HSE06 gives MoAlCu4 (C2) (remark: doubtful) an energy of mixing from MoAl5 and MoCu5 in the R32 structure of -26.39 meV/atom.